Simulation summary

[LDA] polar orthorhombic (Pca21) Hf0.5Zr0.5O2 with Ba on 3.12% of the cation sites and compensating vacancies on 1.56% of the O sites, clamped to the polar phase's (001) plane at -3% biaxial strain, in its own lowest orientation, one quasi-random Zr16Hf15BaO63 cell (remark: not checked against measurements): energy relative to the polar orthorhombic Pca2_1 film = -61.5 meV per formula unit
[HSE06 on r2SCAN+rVV10 geometries] antipolar orthorhombic (Pbca) Hf0.5Zr0.5O2, clamped to the polar phase's (011) plane at -3% biaxial strain, in its own lowest orientation, one quasi-random Hf16Zr16O64 cell (remark: not checked against measurements): energy relative to the polar orthorhombic Pca2_1 film = -15.9 meV per formula unit
[LDA] tetragonal (P42/nmc) HfO2 with Al on 12.5% of the cation sites and compensating vacancies on 3.12% of the O sites, clamped to the polar phase's (001) plane at -2% biaxial strain, in its own lowest orientation, one quasi-random Hf28Al4O62 cell (remark: the same calculation in r2SCAN+rVV10 missed its lab check; a more distorted form of the stress-free polar phase is lower; the tetragonal cell is distorted, and is tetragonal only on average): energy relative to the polar orthorhombic Pca2_1 film = -61.7 meV per formula unit
[r2SCAN] antipolar Pbca-ZrO2 with 6.25% of the host cations replaced by barium and 3.12% of the oxygen sites left vacant to compensate, clamped to the polar phase's (111) plane at 0% biaxial strain, in its own lowest orientation, one quasi-random Zr30Ba2O62 cell (remark: not checked against measurements): energy relative to the polar orthorhombic Pca2_1 film = -18.8 meV per formula unit
[PBEsol] O-deficient monoclinic ZrO2 (P21/c) with 3.12% of O sites vacant and uncompensated, clamped to the polar phase's (111) plane at 0% biaxial strain, in its own lowest orientation, Zr32O62 cell (remark: not checked against measurements; the monoclinic phase is strongly distorted): energy relative to the polar orthorhombic Pca2_1 film = 40.9 meV per formula unit
[r2SCAN+rVV10] La-substituted polar orthorhombic HfO2 with La on 6.25% of cation sites and 1.56% of the O sites vacant to compensate it, clamped to the polar phase's (001) plane at +1% biaxial strain, in its own lowest orientation, one quasi-random Hf30La2O63 cell (remark: not checked against measurements): energy relative to the polar orthorhombic Pca2_1 film = -5.7 meV per formula unit
[PBEsol] polar Pca2₁ phase of HfO2 with 12.5 cat.% Ce, clamped to the polar phase's (111) plane at -2% biaxial strain, in its own lowest orientation, one quasi-random Hf28Ce4O64 cell (remark: not checked against measurements): energy relative to the polar orthorhombic Pca2_1 film = -0.4 meV per formula unit
[r2SCAN] HfO2 with the monoclinic P21/c structure and 6.25% cationic substitution by Ti, clamped to the polar phase's (001) plane at +1% biaxial strain, in its own lowest orientation, one quasi-random Hf30Ti2O64 cell (remark: not checked against measurements): energy relative to the polar orthorhombic Pca2_1 film = -54.0 meV per formula unit